DFT results

VMg2Cl6 in C2/m, no. 12; the RPA on the spins' coupling (on r2SCAN+U's orbitals) (remark: too small to rank the orders); FM stabilisation energy in the random-phase approximation (RPA) -1 meV per magnetic atom
CoSeO3·H2O in P21/c, no. 14; the RPA on the spins' coupling (on r2SCAN+U's orbitals); FM stabilisation energy in the random-phase approximation (RPA) -7 meV per magnetic atom; superexchange interaction via one bridging anion in the random-phase approximation -1.7 meV
Cr3Al3Li4Sb2O16 in Cm, no. 8; the RPA on the spins' coupling (on r2SCAN+U's orbitals); FM stabilisation energy in the random-phase approximation (RPA) -18 meV per magnetic atom
CrCoO4 in Cmcm, no. 63; the RPA on the spins' coupling (on r2SCAN+U's orbitals); FM stabilisation energy in the random-phase approximation (RPA) -5 meV per magnetic atom